DFT results

Fe2Co2Ge (R-3m), (10-17) surface | DFT-r2SCAN | γ_surf: 2.2 J/m^2
orthorhombic Sc6Ni2Pd (Immm, no. 71), (011) surface, no spin | DFT-r2SCAN | γ_surf: 1.3 J/m^2
CaPbTe2 (P4/mmm), (001) surface | r2SCAN+rVV10 | γ_surf: 0.4 J/m^2
YPtSb (F-43m), (110) surface | DFT-PBEsol | γ_surf: 1.3 J/m^2
LaCu (Pnma), (210) surface | DFT-r2SCAN | γ_surf: 0.9 J/m^2
Li2NiGe2 (I41/amd), (001) surface, no spin | DFT-r2SCAN | γ_surf: 0.8 J/m^2
cubic Co2GaSn (Fm-3m, no. 225), (110) surface | DFT-r2SCAN | γ_surf: 1.1 J/m^2
calcium-ferrite-type CaGa2O4 (Pnma, no. 62), (100) surface | DFT-r2SCAN | γ_surf: 1.3 J/m^2